According to r²SCAN, GeSi2 (I41/amd) (uniaxial strain ∥ [100]: -1%) (remark: without LO-TO splitting) has a top optical phonon of 496 cm-1.
At the vdW-DF2 level, lithium aluminum disulfide (LiAlS2) (R-3m) (remark: without LO-TO splitting) shows a top optical phonon of 585 cm-1.
At the GGA-PBEsol level, TiSi3C4 (P-4m2) (at a pressure of 4 GPa) (remark: without LO-TO splitting) shows a top optical phonon of 870 cm-1.
At the HSE06+D3 level, YHBrI (P63mc) (uniaxial strain ∥ [0001]: +1%) (remark: without LO-TO splitting) shows a top optical phonon of 1023 cm-1.
At the PET-OMAD-S (machine-learned potential) level, Mg4Zn4S5Se3 (R3m) (remark: without LO-TO splitting) shows a top optical phonon of 389 cm-1.
According to GGA-PBEsol, MgCd2Be2Te5 (I-4m2) (remark: without LO-TO splitting) has a top optical phonon of 460 cm-1.
At the rVV10 level, Mg2Sc2S2Se3 (P-3m1) (on the lattice of Mg2Ga2S2Se3) (remark: without LO-TO splitting) shows a top optical phonon of 472 cm-1.
At the PET-OMat-S (machine-learned potential) level, La6SbPSe4 (C2/m) (in the La6AsPSe4 lattice) (remark: without LO-TO splitting) shows a top optical phonon of 242 cm-1.
At the GGA-PBEsol level, NbW5V2 (I4/mmm) (remark: without LO-TO splitting) shows a top optical phonon of 295 cm-1.
At the r²SCAN+D3(BJ) level, laitakarite (Bi4Se2S) (at a pressure of 4.5 GPa) (remark: without LO-TO splitting) shows a top optical phonon of 230 cm-1.
According to PET-MAD-S 1.6 (machine-learned potential), InGa3P2As2 (P3m1) (at 4 GPa) (remark: without LO-TO splitting) has a top optical phonon of 389 cm-1.
At the r²SCAN level, Ta2NbAu (P4/mmm) (remark: without LO-TO splitting) shows a top optical phonon of 232 cm-1.
According to r²SCAN, TaNb2Cr2Mo (Cmmm) ((010) biaxial strain, ε = -1.2%) (remark: without LO-TO splitting) has a top optical phonon of 272 cm-1.
At the PET-OMat-S (machine-learned potential) level, AgCuIn2S4 (I-42m) (remark: without LO-TO splitting) shows a top optical phonon of 305 cm-1.
At the rVV10 level, InSbSSe2 (P3m1) (applied [11-20]–[1-100] shear of +3%) (remark: without LO-TO splitting) shows a top optical phonon of 211 cm-1.
At the HSE level, Rb2HfCl2I4 (C2/m) (remark: without LO-TO splitting) shows a top optical phonon of 288 cm-1.
At the SOGGA11 level, CuPdAs (P4/nmm) (remark: without LO-TO splitting) shows a top optical phonon of 202 cm-1.
According to HSE, BeCdHgZnS4 (Pm) (remark: without LO-TO splitting) has a top optical phonon of 509 cm-1.
At the GGA-PBEsol level, CaBa3 (Fm-3m) (remark: without LO-TO splitting) shows a top optical phonon of 109 cm-1.
According to HSE, MgCd3S2Se2 (R3m) ((0001) biaxial strain, ε = -1%) (remark: without LO-TO splitting) has a top optical phonon of 313 cm-1.
According to rVV10, ZnWS4 (C2/c) (remark: without LO-TO splitting) has a top optical phonon of 428 cm-1.
According to r²SCAN+D3(BJ), PtTiNb2S8 (P3m1) (remark: without LO-TO splitting) has a top optical phonon of 401 cm-1.
According to rVV10, LuSbI6 (C2) (+1% biaxial strain in the (001) plane) (remark: without LO-TO splitting) has a top optical phonon of 150 cm-1.
According to SevenNet-0 (machine-learned potential), RuCuAl (P4/nmm) (remark: without LO-TO splitting) has a top optical phonon of 341 cm-1.